{"formula": "CaAg2Ga3", "sg": "C2/m", "xc": "r2SCAN", "ε′(633 nm)": -11, "imaginary part of the dielectric constant at a wavelength of 633 nm": 21}
{"formula": "inverse trirutile Cr2WO6", "xc": "r²SCAN+U", "calculated minimum direct energy gap [eV]": 2.01, "calculated band gap in the presence of spin-orbit coupling [eV]": 1.76}
{"formula": "Ca3Ga2O6", "sg": "I4/mmm", "xc": "r²SCAN+SOC", "VB spin splitting [meV]": 0.00, "spin-splitting coefficient αVB [eV Å]": 0.00, "energy separation of the spin-split conduction bands [meV]": 0.00, "CB spin-splitting coefficient α [eV Å]": 0.00}
{"formula": "monoclinic perovskite BiScO3", "xc": "r2SCAN", "effective electron mass at 32° to the a direction [m₀]": 0.38, "electron effective mass along the b axis [m₀]": 0.66, "electron effective mass at 32° from the normal to the ab plane [m₀]": 0.78}
{"formula": "TaNb2Se2S4", "sg": "P3m1", "xc": "HSE06", "max abs(m) in Nb atomic spheres [Bohr magnetons]": 0.52, "max abs(m) in Ta atomic spheres [Bohr magnetons]": 0.45}
{"formula": "Ba2AgZn4Ge3", "sg": "P-4m2", "xc": "r2SCAN", "imaginary part of the interband dielectric function at 0.5 eV": 39, "imaginary part of the interband dielectric function at 0.75 eV": 22, "imaginary part of the interband dielectric function at 1 eV": 26, "imaginary part of the interband dielectric function at 1.25 eV": 21, "imaginary part of the interband dielectric function at 1.5 eV": 19, "imaginary part of the interband dielectric function at 2 eV": 23}
{"formula": "PbWO3(SeO3)", "sg": "P-1", "xc": "r2SCAN", "Eg (r2SCAN, no SOC) [eV]": 3.00}
{"formula": "WFePd14", "sg": "P4/mmm", "xc": "r2SCAN", "bulk resistivity times mean free path along the axis where the product is largest [×10⁻¹⁶ Ω m²]": 13.4, "transport spin polarization [%]": 1}
{"formula": "NiRh", "sg": "C2/m", "xc": "r2SCAN", "net spin moment [Bohr magnetons per atom]": 0.83}
{"formula": "Pt14AgSb", "sg": "Cmmm", "case": "121Sb Mössbauer spectroscopy", "xc": "r2SCAN", "antimony isomer shift referenced to InSb [mm/s]": 1.05, "quadrupole coupling eQV_zz at the Sb site [mm/s]": -1.80, "Vzz at the Sb nucleus [×10²¹ V/m²]": 4.11, "asymmetry parameter η of the Sb EFG tensor": 0.25}
{"formula": "KGaAs2O7", "sg": "P-1", "xc": "HSE06", "calculated bandgap [eV]": 5.06}
{"formula": "Sr3Ir2Ge3", "sg": "Cmcm", "xc": "r2SCAN", "bulk resistivity times mean free path along the axis where the product is largest [×10⁻¹⁶ Ω m²]": 84.6}
{"formula": "ZnAs2", "sg": "P43212", "experiment": "ZnAs2 (P21/c): band gap 0.9 eV (298 K)", "xc": "HSE06", "calculated minimum direct energy gap [eV]": 1.80, "calculated band gap in the presence of spin-orbit coupling [eV]": 1.72}
{"formula": "ScZrPdZn", "sg": "P4mm", "xc": "r2SCAN", "average Bader volume per Sc atom [Å3]": 11.5, "average Bader volume per Zr atom [Å3]": 15.8, "average Bader volume per Pd atom [Å3]": 24.4, "average Bader volume per Zn atom [Å3]": 21.4}
{"formula": "SrYAgS3", "sg": "P21/m", "xc": "r2SCAN", "Pugh's ratio B/G": 1.84, "longitudinal acoustic velocity [km s⁻¹]": 4.63, "sound velocity vT (shear mode) [km s⁻¹]": 2.60, "average sound speed v_avg [km s⁻¹]": 2.89, "θD [K]": 300, "κL,min [W/m·K]": 0.66}
{"formula": "CoIrZnGe", "sg": "F-43m", "xc": "r2SCAN", "formation energy per atom [eV atom⁻¹]": -0.14}